First-principles data

r2SCAN run on H at the asymmetric 52.2° grain boundary (3 -4 0)/(2 -11 10) (Σ75) in fcc Cu, lowest-lying configuration found, 8.34 solute atoms nm⁻² (remark: not checked against measurements; a lower structure may exist) finished: Ē_seg per solute atom from the most stable bulk Cu site, negative if bound = -0.28 eV